Calculated properties

At the r2SCAN+rVV10 level, TeO$_{2}$ in Pnma, #62 shows a formation energy per atom of -1.05 eV per atom. As measured, TeO2 (P41212) has a formation enthalpy of -77.1 kcal/mol (298 K).

At the r²SCAN level, ZrCo$_{2}$Ga$_{3}$ in Cmcm, #63 shows a formation energy per atom of -0.32 eV per atom.

According to r²SCAN, LaCu11Al in C2/m has a formation energy per atom of -0.11 eV per atom.

At the r²SCAN level, BaEuCl$_{2}$F$_{2}$ in P4mm, #99 shows a formation energy per atom of -3.55 eV per atom.

At the r2SCAN+U level, SrHfVO₅ in C2/c shows a formation energy per atom of -3.25 eV per atom.

According to r2SCAN+rVV10, Tm$_{2}$YbSe$_{4}$ in Pnma, #62 has a formation energy per atom of -2.22 eV per atom.

According to r²SCAN, Sc$_{6}$MgZr in P4/mmm, #123 has a formation energy per atom of 0.05 eV per atom.

At the r2SCAN+rVV10 level, Cs$_{3}$Li$_{2}$Br$_{5}$ in Imm2, #44 shows a formation energy per atom of -1.93 eV per atom.

According to r2SCAN+U, Ca$_{7}$NiIr$_{2}$O$_{12}$ in R32, #155 has a formation energy per atom of -2.47 eV per atom.

According to r2SCAN+rVV10, C$_{24}$H$_{16}$HgMn$_{2}$N$_{4}$S$_{6}$Sb$_{2}$ in P$\bar{1}$, #2 has a formation energy per atom of -0.10 eV per atom.

At the r²SCAN level, TmPtSn in P$\bar{6}$2m, #189 shows a formation energy per atom of -1.19 eV per atom.

At the r²SCAN level, FePa$_{2}$S$_{6}$ in P2$_{1}$/c, #14 shows a formation energy per atom of -1.51 eV per atom.